Calculated properties

With HSEsol, we obtain for a neutral In-on-Sb antisite in InGa2As2Sb (space group Cm) (under -1% of biaxial strain in the (001) plane (on the ordered crystal's own axes), 30-atom cell) (remark: doubtful: the step to a band edge, which was taken from another method's bands, may not hold here) a calculated largest spacing between adjacent energy levels near the Fermi level of 0.537 eV and a calculated energy gap between occupied and unoccupied states of 0.537 eV.